Computed values

orthorhombic Al4Mo11Nb (space group Amm2), point defect Ga_Al (next to 11 Mo and 1 Nb), 1 out of 8 / GGA-PBEsol / average DOS within approximately ±0.4 eV of the Fermi level: 0.417 states/eV per atom
Hf2TiNi4Ge4 (space group Immm), neutral Hf vacancy, 33-atom cell / DFT-LDA / average DOS within approximately ±0.4 eV of the Fermi level: 0.566 states/eV per atom
orthorhombic In5Sc3 (space group Cmmm) / rev-vdW-DF2 / average DOS within approximately ±0.4 eV of the Fermi level: 0.650 states/eV per atom
cubic V6GeSb (space group Pm-3) / r2SCAN-L / average DOS within approximately ±0.4 eV of the Fermi level: 1.141 states/eV per atom
Sr3Pd2Al9 (space group Immm), Sn substituting for Al (4-fold site), 3.7% Sn / OFR2 (remark: doubtful: the cells may differ in a second way, such as a distortion that only some of them made, so their differences needn't come from the stated change) / average DOS within approximately ±0.4 eV of the Fermi level: 0.375 states/eV per atom
monoclinic SnPt6Ba2Ge (space group C2/m) / optB88-vdW / average DOS within approximately ±0.4 eV of the Fermi level: 0.339 states/eV per atom
orthorhombic VTi3N4 (space group Cmmm) / DFT-LDA / average DOS within approximately ±0.4 eV of the Fermi level: 0.499 states/eV per atom
Sr2Cu4GeP3 (space group P-4m2), Sb substituting for P (4-fold site), 1 in 12 / r2SCAN+D3(BJ)-ATM / average DOS within approximately ±0.4 eV of the Fermi level: 0.285 states/eV per atom
monoclinic VTiN (space group P21/c) / r²SCAN / average DOS within approximately ±0.4 eV of the Fermi level: 0.536 states/eV per atom
monoclinic Mo3TaS4Se4 (space group Pm) / r2SCAN+D3(BJ) / average DOS within approximately ±0.4 eV of the Fermi level: 0.283 states/eV per atom
Ta3Ag2 (space group Fmmm) / GGA-PBEsol (remark: doubtful: it relaxed to a cell whose proportions differ from the given one's by over 8%) / average DOS within approximately ±0.4 eV of the Fermi level: 0.588 states/eV per atom / polycrystalline shear modulus in the Voigt-Reuss-Hill approximation: 72.55 GPa / Young's modulus (Voigt–Reuss–Hill average): 192.0 GPa / c11: 245.7 GPa / c12: 170.2 GPa / c13: 137.1 GPa
monoclinic Pd5La3Si (space group C2/m), point defect Cu_Pd (12-fold site), 1 out of 20 / optB88-vdW / average DOS within approximately ±0.4 eV of the Fermi level: 0.521 states/eV per atom
La2Pd5Zn2 (space group P4/mmm), Sr substituting for La (16-fold site), 1 in 8 / r2SCAN+SOC / average DOS within approximately ±0.4 eV of the Fermi level: 0.394 states/eV per atom
ZnGa3Al12 (space group P4/mmm), neutral Ga vacancy (site 2 of 2), 32-atom cell / GGA-PBEsol / average DOS within approximately ±0.4 eV of the Fermi level: 0.410 states/eV per atom
gamma′-AlNi3 (space group Pm-3m), point defect Mg_Ni, 1 out of 24 / BEEF-vdW / average DOS within approximately ±0.4 eV of the Fermi level: 0.960 states/eV per atom / degree of spin polarisation around E_F: -20.71 % / cell spin magnetic moment: 3.644 μ_B / maximum local spin moment: 0.266 μ_B
orthorhombic TaTiB3 (space group Cmcm), point defect V_B^{0} (site 3 of 3), 50-atom host supercell / r2SCAN+SOC / average DOS within approximately ±0.4 eV of the Fermi level: 0.180 states/eV per atom